First-principles data

Q: What does scalar-relativistic LDA give for an isolated pair of neutral Si and Cu atoms (lowest electronic state found, head-on collision, by centre-of-mass energy) (remark: not checked against measurements)?
A: The turning-point distance for a collision energy of 1000 eV is 0.4603 Å and the turning-point distance for a collision energy of 3000 eV is 0.3073 Å.

Q: What does scalar-relativistic MP2 give for an isolated system of one neutral niobium atom and one neutral barium atom (lowest electronic state found, head-on collision, vs. center-of-mass energy) (remark: not checked against measurements)?
A: The turning-point distance for a collision energy of 3000 eV is 0.511 Å.

Q: What does scalar-relativistic Hartree-Fock give for an isolated system of one neutral boron atom and one neutral neon atom (lowest electronic state found, head-on collision, vs. center-of-mass energy) (remark: not checked against measurements)?
A: The turning-point distance for a collision energy of 1000 eV is 0.2221 Å and the turning-point distance for a collision energy of 3000 eV is 0.1202 Å.

Q: What does scalar-relativistic ωB97M-V give for an isolated system of one neutral potassium atom and one neutral manganese atom (lowest electronic state found, head-on collision, vs. center-of-mass energy) (remark: not checked against measurements)?
A: The turning-point distance for a collision energy of 1 eV is 2.546 Å, the turning-point distance for a collision energy of 3 eV is 1.968 Å, the turning-point distance for a collision energy of 10 eV is 1.527 Å, the turning-point distance for a collision energy of 30 eV is 1.222 Å, the turning-point distance for a collision energy of 100 eV is 0.922 Å and the turning-point distance for a collision energy of 300 eV is 0.697 Å.

Task: estimate the scalar-relativistic Hartree-Fock result for an isolated pair of neutral Sn and Os atoms (lowest electronic state found, head-on collision, by centre-of-mass energy) (remark: not checked against measurements).
Answer: turning-point distance for a collision energy of 300 eV 0.999 Å, turning-point distance for a collision energy of 1000 eV 0.749 Å and turning-point distance for a collision energy of 3000 eV 0.552 Å

Q: What does scalar-relativistic ωB97M-V give for an isolated pair of neutral Tc and Ru atoms (lowest electronic state found, head-on collision, by centre-of-mass energy) (remark: not checked against measurements)?
A: The turning-point distance for a collision energy of 1 eV is 1.661 Å, the turning-point distance for a collision energy of 3 eV is 1.606 Å, the turning-point distance for a collision energy of 10 eV is 1.486 Å, the turning-point distance for a collision energy of 30 eV is 1.327 Å, the turning-point distance for a collision energy of 100 eV is 1.112 Å and the turning-point distance for a collision energy of 300 eV is 0.905 Å.

Q: What does scalar-relativistic MP2 give for an isolated system of one neutral manganese atom and one neutral iridium atom (lowest electronic state found, head-on collision, vs. center-of-mass energy) (remark: not checked against measurements; lacks spin-orbit coupling, which matters here; far from CCSD(T), as second order isn't enough)?
A: The turning-point distance for a collision energy of 3 eV is 1.588 Å and the turning-point distance for a collision energy of 10 eV is 1.448 Å.

Task: estimate the scalar-relativistic CCSD(T) result for an isolated system of one neutral vanadium atom and one neutral bromine atom (lowest electronic state found, head-on collision, vs. center-of-mass energy) (remark: not checked against measurements; less sure, as one determinant describes the pair poorly).
Answer: turning-point distance for a collision energy of 1 eV 1.770 Å, turning-point distance for a collision energy of 3 eV 1.693 Å and turning-point distance for a collision energy of 10 eV 1.527 Å

Q: What does scalar-relativistic LDA give for an isolated system of one neutral fluorine atom and one neutral molybdenum atom (lowest electronic state found, head-on collision, vs. center-of-mass energy) (remark: not checked against measurements)?
A: The turning-point distance for a collision energy of 1000 eV is 0.454 Å and the turning-point distance for a collision energy of 3000 eV is 0.2972 Å.

Q: What does scalar-relativistic LDA give for an isolated system of one neutral lithium atom and one neutral arsenic atom (lowest electronic state found, head-on collision, vs. center-of-mass energy) (remark: not checked against measurements)?
A: The turning-point distance for a collision energy of 1 eV is 1.617 Å, the turning-point distance for a collision energy of 3 eV is 1.472 Å, the turning-point distance for a collision energy of 10 eV is 1.173 Å, the turning-point distance for a collision energy of 30 eV is 0.902 Å, the turning-point distance for a collision energy of 100 eV is 0.655 Å and the turning-point distance for a collision energy of 300 eV is 0.4561 Å.

Q: What does scalar-relativistic Hartree-Fock give for an isolated system of one neutral nitrogen atom and one neutral germanium atom (lowest electronic state found, head-on collision, vs. center-of-mass energy) (remark: not checked against measurements)?
A: The turning-point distance for a collision energy of 1 eV is 1.462 Å, the turning-point distance for a collision energy of 3 eV is 1.367 Å, the turning-point distance for a collision energy of 10 eV is 1.212 Å, the turning-point distance for a collision energy of 30 eV is 1.029 Å, the turning-point distance for a collision energy of 100 eV is 0.788 Å and the turning-point distance for a collision energy of 300 eV is 0.570 Å.

Q: What does scalar-relativistic MP2 give for an isolated system of one neutral krypton atom and one neutral tantalum atom (lowest electronic state found, head-on collision, vs. center-of-mass energy) (remark: not checked against measurements)?
A: The turning-point distance for a collision energy of 300 eV is 0.928 Å and the turning-point distance for a collision energy of 1000 eV is 0.683 Å.

Q: What does scalar-relativistic ωB97M-V give for an isolated system of one neutral bromine atom and one neutral mercury atom (lowest electronic state found, head-on collision, vs. center-of-mass energy) (remark: not checked against measurements)?
A: The turning-point distance for a collision energy of 1 eV is 2.049 Å, the turning-point distance for a collision energy of 3 eV is 1.920 Å, the turning-point distance for a collision energy of 10 eV is 1.708 Å, the turning-point distance for a collision energy of 30 eV is 1.470 Å, the turning-point distance for a collision energy of 100 eV is 1.192 Å and the turning-point distance for a collision energy of 300 eV is 0.951 Å.

Task: estimate the scalar-relativistic PBE0 result for an isolated system of one neutral aluminum atom and one neutral tungsten atom (lowest electronic state found, head-on collision, vs. center-of-mass energy) (remark: not checked against measurements).
Answer: turning-point distance for a collision energy of 300 eV 0.782 Å, turning-point distance for a collision energy of 1000 eV 0.552 Å and turning-point distance for a collision energy of 3000 eV 0.3837 Å

Q: What does scalar-relativistic ωB97M-V give for an isolated pair of neutral Ni and Ga atoms (lowest electronic state found, head-on collision, by centre-of-mass energy) (remark: not checked against measurements)?
A: The turning-point distance for a collision energy of 1 eV is 1.740 Å, the turning-point distance for a collision energy of 3 eV is 1.623 Å, the turning-point distance for a collision energy of 10 eV is 1.436 Å, the turning-point distance for a collision energy of 30 eV is 1.229 Å, the turning-point distance for a collision energy of 100 eV is 0.990 Å and the turning-point distance for a collision energy of 300 eV is 0.771 Å.

Task: estimate the scalar-relativistic ωB97M-V result for an isolated system of one neutral magnesium atom and one neutral hafnium atom (lowest electronic state found, head-on collision, vs. center-of-mass energy) (remark: not checked against measurements).
Answer: turning-point distance for a collision energy of 300 eV 0.756 Å, turning-point distance for a collision energy of 1000 eV 0.536 Å and turning-point distance for a collision energy of 3000 eV 0.3694 Å

Q: What does scalar-relativistic Hartree-Fock give for an isolated system of one neutral sodium atom and one neutral chromium atom (lowest electronic state found, head-on collision, vs. center-of-mass energy) (remark: not checked against measurements)?
A: The turning-point distance for a collision energy of 1000 eV is 0.4128 Å and the turning-point distance for a collision energy of 3000 eV is 0.2617 Å.

Q: What does scalar-relativistic MP2 give for an isolated system of two neutral krypton atoms (lowest electronic state found, head-on collision, vs. center-of-mass energy) (remark: the same calculation in r2SCAN missed its lab check on noble gases' repulsion below 80 eV)?
A: The turning-point distance for a collision energy of 1 eV is 2.665 Å, the turning-point distance for a collision energy of 3 eV is 2.336 Å, the turning-point distance for a collision energy of 10 eV is 1.947 Å, the turning-point distance for a collision energy of 30 eV is 1.567 Å, the turning-point distance for a collision energy of 100 eV is 1.170 Å and the turning-point distance for a collision energy of 300 eV is 0.875 Å.

Q: What does scalar-relativistic PBE0 give for an isolated system of one neutral boron atom and one neutral carbon atom (lowest electronic state found, head-on collision, vs. center-of-mass energy) (remark: not checked against measurements)?
A: The turning-point distance for a collision energy of 1000 eV is 0.1767 Å and the turning-point distance for a collision energy of 3000 eV is 0.0878 Å.

Q: What does scalar-relativistic LDA give for an isolated system of one neutral sulfur atom and one neutral xenon atom (lowest electronic state found, head-on collision, vs. center-of-mass energy) (remark: not checked against measurements)?
A: The turning-point distance for a collision energy of 1000 eV is 0.584 Å and the turning-point distance for a collision energy of 3000 eV is 0.3919 Å.

Task: estimate the scalar-relativistic Hartree-Fock result for an isolated system of one neutral phosphorus atom and one neutral hafnium atom (lowest electronic state found, head-on collision, vs. center-of-mass energy) (remark: not checked against measurements; lacks spin-orbit coupling, which matters here).
Answer: turning-point distance for a collision energy of 1 eV 1.874 Å, turning-point distance for a collision energy of 3 eV 1.787 Å, turning-point distance for a collision energy of 10 eV 1.590 Å, turning-point distance for a collision energy of 30 eV 1.337 Å, turning-point distance for a collision energy of 100 eV 1.050 Å and turning-point distance for a collision energy of 300 eV 0.805 Å

Task: estimate the scalar-relativistic PBE0 result for an isolated system of one neutral beryllium atom and one neutral gallium atom (lowest electronic state found, head-on collision, vs. center-of-mass energy) (remark: not checked against measurements).
Answer: turning-point distance for a collision energy of 1000 eV 0.3023 Å and turning-point distance for a collision energy of 3000 eV 0.1835 Å

Q: What does scalar-relativistic r²SCAN give for an isolated system of one neutral gallium atom and one neutral iodine atom (lowest electronic state found, head-on collision, vs. center-of-mass energy) (remark: not checked against measurements)?
A: The turning-point distance for a collision energy of 1000 eV is 0.652 Å and the turning-point distance for a collision energy of 3000 eV is 0.464 Å.

Q: What does scalar-relativistic PBE0 give for an isolated system of one neutral arsenic atom and one neutral xenon atom (lowest electronic state found, head-on collision, vs. center-of-mass energy) (remark: not checked against measurements)?
A: The turning-point distance for a collision energy of 1 eV is 2.729 Å, the turning-point distance for a collision energy of 3 eV is 2.181 Å, the turning-point distance for a collision energy of 10 eV is 1.824 Å, the turning-point distance for a collision energy of 30 eV is 1.525 Å, the turning-point distance for a collision energy of 100 eV is 1.196 Å and the turning-point distance for a collision energy of 300 eV is 0.922 Å.

Q: What does scalar-relativistic r²SCAN give for an isolated system of one neutral copper atom and one neutral barium atom (lowest electronic state found, head-on collision, vs. center-of-mass energy) (remark: not checked against measurements)?
A: The turning-point distance for a collision energy of 1000 eV is 0.642 Å and the turning-point distance for a collision energy of 3000 eV is 0.4592 Å.

Task: estimate the scalar-relativistic MP2 result for an isolated system of one neutral ruthenium atom and one neutral lanthanum atom (lowest electronic state found, head-on collision, vs. center-of-mass energy) (remark: not checked against measurements).
Answer: turning-point distance for a collision energy of 30 eV 1.395 Å, turning-point distance for a collision energy of 100 eV 1.183 Å, turning-point distance for a collision energy of 300 eV 0.966 Å and turning-point distance for a collision energy of 1000 eV 0.716 Å

Q: What does scalar-relativistic Hartree-Fock give for an isolated pair of neutral Ga and Hf atoms (lowest electronic state found, head-on collision, by centre-of-mass energy) (remark: not checked against measurements; lacks spin-orbit coupling, which matters here)?
A: The turning-point distance for a collision energy of 1 eV is 2.173 Å, the turning-point distance for a collision energy of 3 eV is 1.991 Å, the turning-point distance for a collision energy of 10 eV is 1.706 Å, the turning-point distance for a collision energy of 30 eV is 1.413 Å and the turning-point distance for a collision energy of 100 eV is 1.120 Å.

Task: estimate the scalar-relativistic r²SCAN result for an isolated pair of neutral Zn and Sb atoms (lowest electronic state found, head-on collision, by centre-of-mass energy) (remark: not checked against measurements).
Answer: turning-point distance for a collision energy of 1 eV 2.072 Å, turning-point distance for a collision energy of 3 eV 1.882 Å, turning-point distance for a collision energy of 10 eV 1.632 Å, turning-point distance for a collision energy of 30 eV 1.380 Å, turning-point distance for a collision energy of 100 eV 1.110 Å and turning-point distance for a collision energy of 300 eV 0.880 Å

Q: What does scalar-relativistic MP2 give for an isolated system of one neutral carbon atom and one neutral bromine atom (lowest electronic state found, head-on collision, vs. center-of-mass energy) (remark: not checked against measurements)?
A: The turning-point distance for a collision energy of 1000 eV is 0.3808 Å and the turning-point distance for a collision energy of 3000 eV is 0.2336 Å.

Task: estimate the scalar-relativistic MP2 result for an isolated system of one neutral arsenic atom and one neutral lead atom (lowest electronic state found, head-on collision, vs. center-of-mass energy) (remark: not checked against measurements).
Answer: turning-point distance for a collision energy of 300 eV 0.943 Å

Q: What does scalar-relativistic MP2 give for an isolated system of one neutral titanium atom and one neutral zinc atom (lowest electronic state found, head-on collision, vs. center-of-mass energy) (remark: not checked against measurements)?
A: The turning-point distance for a collision energy of 1000 eV is 0.521 Å and the turning-point distance for a collision energy of 3000 eV is 0.3593 Å.

Task: estimate the scalar-relativistic CCSD(T) result for an isolated system of one neutral sodium atom and one neutral hafnium atom (lowest electronic state found, head-on collision, vs. center-of-mass energy) (remark: not checked against measurements; lacks spin-orbit coupling, which matters here; less sure, as one determinant describes the pair poorly).
Answer: turning-point distance for a collision energy of 1 eV 2.332 Å